First-principles data

Formula	Space group	Case	Method	Remark	Result
tetragonal barium yttrium manganese phosphide (BaYMn4P4)	P4/mmm, No. 123	at 6 GPa	r2SCAN meta-GGA	-	density of states within about 0.2 eV of the Fermi level 0.365 states/eV per atom; spin polarisation near the Fermi level -9.63 %; largest spin moment on one atom 2.000 μB
cubic MgZrPdIn intermetallic	F-43m, No. 216	-	r2SCAN meta-GGA	-	density of states within about 0.2 eV of the Fermi level 0.415 states/eV per atom; mean Fermi velocity 5.562 10⁵ m/s; shear modulus (Hill average) 26.74 GPa; Young's modulus (Hill average) 73.85 GPa; elastic constant C11 116.3 GPa; elastic constant C12 96.99 GPa
CdSr2RhO5	Immm	-1.5% biaxial strain in the (001) plane	HSE06 hybrid DFT	doubtful: the k-mesh, or the interpolation on it, may be too coarse	density of states within about 0.2 eV of the Fermi level 0.085 states/eV per atom
Sc5As4S	I4/mmm	-	r2SCAN meta-GGA	-	density of states within about 0.2 eV of the Fermi level 0.228 states/eV per atom; shear modulus (Hill average) 64.46 GPa; Young's modulus (Hill average) 157.3 GPa; elastic constant C11 173.2 GPa; elastic constant C12 73.41 GPa; elastic constant C13 34.65 GPa